First-principles data

Within r2SCAN, TaCa2SbO7 (space group Imma, #74) is found to have a shear modulus of 98 GPa and a Young's modulus of 242 GPa.
Within r2SCAN+rVV10, Co3SbAs2 (space group Pnma) is found to have a volume of 14.2 Å³/atom.